{"compound": "In2HfSiO7", "space_group": "Cm", "system": "(010) slab, 4.4 Å thick", "method": "HISS", "E_vac − E_CBM [eV]": 3.34}
{"compound": "Pb2AlTaO6", "space_group": "R-3", "system": "neutral antisite Ta on the Pb sublattice (Ta(Pb)), 40-atom host supercell, chemical potentials taken from the elemental phases", "method": "r²SCAN", "defect formation enthalpy ΔH_f [eV]": 2.94}